A neutral Pb monovacancy (V_Pb) in Ba3ScPb2O9 (P-3m1, No. 164) (30-atom cell) was studied in AM05 (remark: doubtful: the cell, or its vacuum, may be too small for this result), where its density of states N(E) averaged over approximately EF ± 0.4 eV equals 0.581 states/eV per atom.

Within HSE06, Zr6RuBi2 (P31m, No. 157) is found to have a density of states N(E) averaged over approximately EF ± 0.4 eV of 0.689 states/eV per atom.

Within r2SCAN, the (1 0 1) surface plane of Ti5Ga3 (I4/mcm, No. 140) (6.6 Å film) is found to have an E_surf of 1.9 J/m^2.

The (100) surface of Ga5NAs4 (Imm2) (5.8 Å film) was studied in r2SCAN, where its ionization energy equals 5.3 eV.